Computed values

Formula  Symmetry  Case  Theory  Remark  Result
DyPS₄  I4₁/acd, #142  Ca atom occupying a Dy lattice site, at (0, 0.25, 0.38) on Wyckoff site 8a, growth optimized to form this defect  r2SCAN with HSE06 band edges  further charges may be stable  defect formation energy at the valence band maximum (q = +1) 0.88 eV; defect formation energy at the valence band maximum (q = 0) 0.86 eV; defect formation energy at the valence band maximum (q = -1) 1.47 eV
Ba4N2F  R-3m  -  r2SCAN+rVV10  -  E_f -1.43 eV atom⁻¹
monoclinic aluminium niobate  -  F atom occupying an O lattice site, 4i site at (0.37, 0, 0.81), under the growth conditions most favorable for the defect  r2SCAN with HSE06 band edges  further charges may be stable  defect formation energy at the valence band maximum (q = +1) -3.23 eV; defect formation energy at the valence band maximum (q = 0) 0.39 eV
Ni₆YSi₄(0001) slab  P6̄m2, #187  outermost layer Ni₃Si₃, subsurface YNi₃Si and, on the other side, outermost layer YNi₃Si, subsurface Ni₃Si₃  r2SCAN  -  mean surface energy γ 2.00 J/m2; half the trace of the mean surface stress tensor (tensile positive) 2.4 N/m
Mg₀.₇₃₃Zn₀.₂₆₇SiAs₂  I4̄2d, #122  configurationally random alloy  HSE06  -  calculated bandgap energy 1.82 eV
wurtzite aluminium nitride  -  pair made of a Be atom occupying an Al lattice site and a Li atom occupying an Al lattice site  PBE0  -  E_bind (energy cost of separating the pair) for (Be_Al–Li_Al)• formed from Be_Al× + Li_Al• 0.26 eV; E_bind (energy cost of separating the pair) for (Be_Al–Li_Al)× formed from Be_Al× + Li_Al× 0.31 eV; E_bind (energy cost of separating the pair) for (Be_Al–Li_Al)′ formed from Be_Al′ + Li_Al× 0.38 eV; E_bind (energy cost of separating the pair) for (Be_Al–Li_Al)′′ formed from Be_Al′ + Li_Al′ -0.11 eV; E_bind (energy cost of separating the pair) for (Be_Al–Li_Al)′′′ formed from Be_Al′ + Li_Al′′ -1.11 eV
CdBeSi₂P₄  I4̄, #82  Si vacancy, Wyckoff 2b, (x, y, z) = (0, 0, 0.5)  HSE06  further charges may be stable  (0/2+) level relative to the valence band maximum 0.38 eV; (0/2+) level's depth below the conduction band minimum 1.68 eV
NiO₄F₂(100) slab  Pca2₁, #29  outermost layer O, subsurface O and O  r2SCAN+rVV10  -  E_surf 0.10 J/m2